Task: estimate the RPBE//rev-vdW-DF2 result for adsorbed SiH$_{2}$N(C(CH$_{3}$)(NCH(CH$_{3}$)$_{2}$))(CH(CH$_{3}$)$_{2}$) on cobalt (0001) (remark: the same calculation in rev-vdW-DF2 missed its lab check).
Answer: ΔE$_{form}$ (ref. CH$_{4}$(g), NH$_{3}$(g), SiH$_{4}$(g), H$_{2}$(g)) 8.36 eV

Task: estimate the r2SCAN+rVV10 on r2SCAN geometries result for the recoil ejection of H from the surface of amorphous SiO2 with 2.1 OSiMe3 and 2.1 OH per nm² (kick along the outward normal to the H atom, which has 1 H-C bond to the surface and is outermost, 1.45 nm² cell at 0 K) (remark: not checked against measurements; a learned potential made the glass).
Answer: neutral H removal energy at frozen geometry 4.81 eV

Task: estimate the ωB97X-D3(BJ) result for the gas-phase Pt(CH$_{3}$)$_{2}$ + SiH$_{2}$Cl$_{2}$ → Pt(SiH$_{2}$Cl)(CH$_{3}$)$_{2}$Cl oxidative addition transition state (singlet path, step 2 of 2).
Answer: imag. freq. (abs. value) 133 cm-1 and q$_{Hirshfeld}$ (first reactant fragment) 0.18 e

Q: What does r2SCAN meta-GGA give for polar orthorhombic (Pca21) ZrO2 with Ge on 6.25% of the cation sites (clamped to the polar phase's (111) plane at +1% biaxial strain, in its own lowest orientation, one quasi-random Zr30Ge2O64 cell) (remark: not checked against measurements)?
A: The shortest pseudocubic lattice parameter is 5.062 Å, the intermediate pseudocubic lattice constant is 5.088 Å and the max(a$_{pc}$, b$_{pc}$, c$_{pc}$) is 5.350 Å.

Task: estimate the RPBE result for the CoSi$_{2}$(111)/3C-SiC(111) coincidence interface (Si/Si termination) containing interstitial F (one solute atom per 1.10 nm², matched at 9:13 surface cells, rotated by 13.9°, SiC strained by 1.5% and 1.5%) (remark: not checked against measurements; an idealized interface, with no sites tried inside the SiC).
Answer: E$_{seg}$,min (bulk interstitial reference in CoSi$_{2}$, negative = bound) -2.77 eV

Q: What does r2SCAN+rVV10 give for the orthorhombic antipolar polymorph of ZrO$_{2}$ with Pbca symmetry (clamped to the polar phase's (111) plane at +1% biaxial strain, in its own lowest orientation) (remark: not checked against measurements)?
A: The shortest pseudocubic lattice parameter is 5.064 Å, the intermediate pseudocubic lattice constant is 5.103 Å and the max(a$_{pc}$, b$_{pc}$, c$_{pc}$) is 5.286 Å.

Q: What does optB88-vdW//rev-vdW-DF2 give for acac adsorbed on Ru(10-15) (acac: acetylacetonate) (remark: the same calculation in rev-vdW-DF2 missed its lab check)?
A: The formation energy relative to CH$_{4}$(g), H$_{2}$O(g) and H$_{2}$(g) is 2.78 eV.

Task: estimate the BEEF-vdW on rescaled rev-vdW-DF2 geometries result for substitutional Mg at the Co site 0.9 Å below the Co/Si-terminated CoSi(100) surface (Mg relaxes off the site) (remark: the same calculation in rev-vdW-DF2 missed its lab check on pure metals; the clean slab may be magnetic).
Answer: substitution energy of Mg for Co relative to solid Mg and ferromagnetic bulk Co 0.76 eV

Q: What does r2SCAN+rVV10 give for the reaction Mo(CO)6 → Mo(CO)5* + CO* at a full inhibitor layer of methanesulfonic acid (bound by MeSO3H → CH3SO3* + ½ H2; 5.9 per nm²), less one molecule per cell, on bare molybdenum(110) (1.54 nm² cell) (remark: an unconfirmed saddle; the reference layer relaxed to a lower form)?
A: The q$_{B}$(reacting C, TS) from Bader charge analysis is 1.17 e.

Q: What does binary-encounter-Bethe (BEB) theory on Hartree-Fock orbitals with an ωB97M-V threshold give for gaseous Pt(CO)2(NH3) (name: amminedicarbonylplatinum) (remark: not checked against measurements; Hartree-Fock's electronic state may differ from DFT's)?
A: The total electron-impact ionization cross section Q$_{ion}$(10 eV) is 0.367 Å², the total electron-impact ionization cross section Q$_{ion}$(12 eV) is 1.25 Å², the total electron-impact ionization cross section Q$_{ion}$(15 eV) is 2.65 Å², the total electron-impact ionization cross section Q$_{ion}$(20 eV) is 5.15 Å², the total electron-impact ionization cross section Q$_{ion}$(30 eV) is 9.58 Å² and the total electron-impact ionization cross section Q$_{ion}$(50 eV) is 13.5 Å².

Task: estimate the r2SCAN meta-GGA result for interstitial Au in amorphous TaN (relaxed from the largest voids, mean over sites) (remark: not checked against measurements; a learned potential made the glass).
Answer: dissolution energy relative to bulk Au 0.84 eV

Q: What does ωB97M-V/SMD//B3LYP-D4 give for the cleavage of the Ge–O bond by HF in water for the Ge(OH)F$_{2}$-OGe(OH)$_{3}$ cluster model of GeO$_{2}$ (3 further explicit waters, etchant at 1 mol/L, associative path) (remark: this method missed its lab check; the change with temperature is unreliable)?
A: The effective activation Gibbs energy at 80 °C (maximum rise above the lowest preceding minimum, reactants and off-path minima included) is 43.7 kJ mol⁻¹ and the base-10 logarithm of the per-bond Eyring rate in s⁻¹ at 80 °C and an etchant concentration of 1 mol L⁻¹ is 6.4.

Q: What does transition-state theory on rev-vdW-DF2//r2SCAN+rVV10 (no better than guessing on published processes) give for the initial uptake of (cyclopentadienyl)trimethoxohafnium after the inhibitor acetic acid (100 Pa; a full layer wherever it stays) on clean tungsten (110) versus OH-terminated amorphous SiO$_{2}$ (4.1 OH/nm²) (precursor at 10 Pa) (remark: this method missed its lab check on sticking probabilities; first steps on ideal surfaces, not a film's selectivity; one patch of a glass that a learned potential made; the slab has a lower form; this approach missed its lab check on selectivity; uptake on SiO2 may be too low; uptake on W(110) is rough)?
A: The lg of the substrate-to-substrate uptake rate ratio, W(110) divided by SiO$_{2}$, T = 150 °C is -30.9.

Task: estimate the one-shot HSE06 on r2SCAN+rVV10 orbitals and geometries result for an unsupported (010) nanosheet comprising 6 cationic layers of m-HfO$_{2}$ (P21/c) (with 2 × (O replaced by NH) on each face per 26 Å² cell) (remark: not checked against measurements; sensitive to the arrangement of H; the k-mesh can miss a band edge).
Answer: bulk-referenced electron affinity (average of the two surfaces) 0.78 eV

Task: estimate the LAK on r2SCAN geometries result for a Zn atom (neighbours O at 1.85, 1.87 and 2.00 Å; nearest metal Ga at 3.04 Å; 2.22 Å from the defect) at an O vacancy (charge +2; the missing O was bonded to 1 In, 1 Ga and 2 Zn; nearest metals Zn at 2.2 Å, In at 2.5 Å, Ga at 2.7 Å, Zn at 3.0 Å and In at 3.5 Å) in amorphous InGaZnO$_{4}$ generated with a cooling rate of 3 K/ps (remark: such values missed their lab check; a learned potential made the glass; includes a lasting rearrangement of the glass).
Answer: C_Q (e²qQ/h) of ⁶⁷Zn 51.5 MHz and electric-field-gradient (EFG) asymmetry η 0.56

Q: What does harmonic transition-state theory on r2SCAN+rVV10//rev-vdW-DF2 give for cleavage of hydrogen from surface-bound (CH$_{3}$)$_{3}$CNH, with (CH$_{3}$)$_{3}$CN and H both staying adsorbed, on Mo$_{5}$Si$_{3}$(110) terminated by silicon (remark: the same calculation in rev-vdW-DF2 missed its lab check on barriers)?
A: The log10 k$_{f}$(200 °C) in s⁻¹ is 1.2, the log10 k$_{f}$(300 °C) in s⁻¹ is 3.3, the log10 k$_{f}$(400 °C) in s⁻¹ is 4.8 and the log10(k$_{rev}$/s⁻¹) at 300 °C, per site at unit coverages is -0.7.

Q: What does DLPNO-CCSD(T)/CBS//B3LYP-D4 plus ωB97M-V/SMD solvation with no outer waters and a literature proton hydration energy give for the aqueous equilibrium [MoO2Cl2(OH)(H2O)]⁻ ⇌ [MoO3Cl2(H2O)]²⁻ + H⁺ (remark: the same calculation in ωB97M-V/SMD missed its lab check; the method's mean absolute error on like measurements is 4.4 log units)?
A: The acid dissociation constant (pKa) at 25 °C is 7.7.

Task: estimate the HSE06 on r2SCAN+rVV10 geometries result for wurtzite AlN with Be on 6.25% of the cation sites and compensating vacancies on 2.08% of the N sites (stress-free, one quasi-random Al45Be3N47 cell, lowest unconstrained path found for polarization reversal in 48 formula units) (remark: not checked against measurements).
Answer: energy barrier to polarisation reversal, ΔE$_{b}$ 77.6 meV per formula unit

Task: estimate the r2SCAN+rVV10 result for the reaction Hf(OtBu)4 → C16H35HfO4* + H* (by C-H scission; Hf(OtBu)4 = tetrakis(tert-butoxo)hafnium) at a full inhibitor layer of ethanol (bound by EtOH → C2H5O* + ½ H2; 4.7 per nm²) on bare copper(111) (1.48 nm² cell) (remark: an unconfirmed saddle; the inhibitors move aside, over an unknown barrier).
Answer: d(C–H) of the reacting pair at the TS 1.76 Å, d(H–Cu) of the reacting pair at the TS 1.86 Å and d(C–Cu) of the reacting pair at the TS 2.13 Å

Q: What does a collision-limit estimate on CCSD(T)//PBE0-D3(BJ) give for the gas-phase reaction BCl2(OEt) → BCl2 + OEt (remark: not checked against measurements)?
A: The log10 of an upper bound on the high-pressure rate constant in s⁻¹ at 200 °C is -43.2, the log10 of an upper bound on the high-pressure rate constant in s⁻¹ at 300 °C is -32.2 and the log10 of an upper bound on the high-pressure rate constant in s⁻¹ at 400 °C is -24.5.

Q: What does DFT-LDA give for wurtzite ZnO with Na on 4.17% of the cation sites and Y on 4.17% of the cation sites (stress-free, one quasi-random Zn44Na2Y2O48 cell, single domain) (remark: the same calculation in r2SCAN+rVV10 missed its lab check)?
A: The piezoelectric charge constant d33 is 17.6 pm/V, the piezoelectric charge constant d31 is -8.2 pm/V, the piezoelectric charge constant d15 is -14.4 pm/V and the effective d33,f of a film clamped by its substrate, along c is 7.77 pm/V.

Q: What does r2SCAN+rVV10//rev-vdW-DF2 give for the reaction Mo(Cp)* → Mo* + (Cp)* on Si-terminated tetragonal MoSi2(112) (remark: this method puts whole depositions too far uphill; the surface itself rearranges)?
A: The reaction energy E$_{rxn}$, non-interacting separate adsorbates is 2.46 eV.

Q: What does ωB97X-D3(BJ) give for an intermediate of the gas-phase ligand exchange Rh(MeCp)(chd) + AlH3 → RhH(chd) + AlH2(MeCp) (singlet, with both the old and the new bonds; chd: 1,3-cyclohexadiene)?
A: The entropy change from the isolated reactants at 298 K and 1 bar is -160.5 J/(mol K), the length of the additional Rh-Al bond between the two reactants is 2.38 Å, the MBO of the extra Rh–Al bond between the two reactants is 0.52, the length of the additional Rh-H bond between the two reactants is 1.73 Å, the MBO of the extra Rh–H bond between the two reactants is 0.41 and the q$_{Hirshfeld}$ (first reactant fragment) is 0.05 e.

Task: estimate the rev-vdW-DF2 result for CH$_{3}$CH$_{2}$C* dissociation to CH$_{3}$CHC* + H* at the (211) surface of iridium (remark: not checked against measurements).
Answer: reaction energy E$_{rxn}$, non-interacting separate adsorbates -0.26 eV